crystal & symmetry & system & functional & remark & result \\
\hline
NaBaBi & #216 & - & DFT (PBEsol) & doubtful & static dielectric constant 11 \\
SrLa$_2$S$_2$F$_4$ & #139 & +0.5% biaxial strain in the (001) plane & HSE06 hybrid DFT & - & strain normal to the (001) plane -0.442 % \\
HfTiNbCu & #99 & - & HSEsol & - & calculated band gap 0.0 eV \\
ordered K0.25Rb0.75AgSe & I4mm & - & r2SCAN meta-GGA & without LO-TO splitting & highest zone-center phonon frequency 141 cm-1 \\